Calculated properties

- antifluorite disodium oxide, (3 3 1) surface plane: r²SCAN surface energy 0.6 J/m²
- Fe3RuS8 [P2/m], temperature: 300: r2SCAN+rVV10 lattice thermal conductivity in its best direction at 300 K by the Boltzmann equation in r2SCAN 40.34 W/(m K), mean lattice thermal conductivity with one isotope of each element at 300 K by the Boltzmann equation in r2SCAN 40.30 W/(m K), share of the heat-carrying phonons' scattering that is by four-phonon collisions at 300 K by the Boltzmann equation in r2SCAN 4.0 %, free path beyond which half of the heat is carried at 300 K by the Boltzmann equation in r2SCAN 61.3 nm, lattice thermal conductivity along a at 300 K by the Boltzmann equation in r2SCAN 34.13 W/(m K), lattice thermal conductivity along b at 300 K by the Boltzmann equation in r2SCAN 40.34 W/(m K)
- Cu2GeO3 [Pmmn]: r2SCAN+U+rVV10 formation energy -1.1 eV per atom
- Sr2TiWO6 [Fm-3m]: r²SCAN calculated band gap 0.0 eV
- FeRu2Al4Si [P4/mmm], (0 0 1) surface plane: r²SCAN surface energy 1.7 J/m²
- Ra(N3)F [P4/nmm]: HSE06 magnetic moment 0.0 μB per atom
- Sc4C3 [I-43d]: strained cells' levels (r2SCAN, without spin-orbit coupling) electrons' deformation potential 3.6 eV
- MgCdGeO4 [Pnma], carriers: electrons: HSE06 with spin-orbit coupling where it matters electron effective mass 0.33 electron masses
- Pb2Y3SbTe8 [C2/m]: r2SCAN+rVV10 lowest optical vibration at Γ 27 cm⁻¹, highest vibration at Γ, with the longitudinal shift 192 cm⁻¹, mean frequency of the polar vibrations 57 cm⁻¹
- Cu2ZnTiTe4 [I-42m]: HSE06+D3 magnetic moment 0.0 μB per atom
- Pb2TiVO6 [I4mm]: r2SCAN+U volume 13 Å³ per atom
- ordered CdGeAs1.5P0.5 [C2]: r2SCAN+rVV10 calculated band gap 0.4 eV
- Ta2O3 [R-3]: r²SCAN bulk modulus 164 GPa
- ordered InSb0.125As0.875 [F-43m]: r2SCAN+rVV10 bulk modulus 58 GPa
- PdPt7S8 [P-4]: HSE06 formation energy -0.6 eV per atom
- Ag2MgTe2 [Fdd2], carriers: both: HSE06 least vertical distance from the holes' band to the next, near its edge, in HSE06 0.07 eV, greater of the two carriers' density-of-states masses in HSE06 0.46 mₑ